Sc2InAl2N5 [R-3m], Zr substituting for Sc, 12.5% Zr by GGA-PBEsol => lattice constant a 3.087 Å, lattice constant c 37.68 Å, mean distance from the doped site to its 6 nearest neighbours 2.211 Å, change in volume per atom 0.449 %
bcc iron, substitutional lithium impurity (LiFe), with 12.5% lithium by GGA-PBEsol (remark: doubtful: the average over energy may be far from the value at the Fermi level itself, and can even change the other way) => density of states within about 0.4 eV of the Fermi level 0.853 states/eV per atom, spin polarisation near the Fermi level 9.71 %
half-Heusler HfPdSn, neutral tin vacancy (VSn), 24-atom supercell by r²SCAN => mean outward shift of the defect site's first shell of neighbours 0.018 Å, largest shift of a host atom 0.023 Å
molybdenum monoarsenide (MoAs) [I41md, #109], (110)-oriented surface, slab thickness = 7.1 Å by GGA-PBEsol => mean distance to the nearest neighbour 2.450 Å, distance between the film's outermost nuclei 6.005 Å, shortest distance between two atoms 2.378 Å
B1 cesium chloride, (001)-oriented surface, slab thickness = 6.9 Å by HSE => calculated band gap 5.8 eV [experiment: bulk CsCl (CsCl type, Pm-3m): band gap 8.3 eV (mostly low-temperature values)]
HfZrCN [P4/mmm], neutral Zr vacancy, 32-atom cell, from the pure elements by PET-MAD-S 1.6 (machine-learned potential) => formation energy 5.9 eV
TaSi4C5 [P3m1], B substituting for C (site 3 of 5), 1 in 20 by GGA-PBEsol => density of states within about 0.4 eV of the Fermi level 0.189 states/eV per atom
cobalt chromite (CoCr2O4) [I41/amd, #141], indium dopant on a cobalt site (InCo), 1/4 substitution by GGA-PBEsol => substitution energy -0.1 eV